Computed values

Mo6Cr7 (R-3m); r2SCAN meta-GGA; total magnetic moment per atom 0.00 μB/atom
Fe3Rh2 (P4/mmm, no. 123); r2SCAN meta-GGA; wavelength of the reflectance dip 750 nm; reflectivity at the bottom of the spectral dip 52 %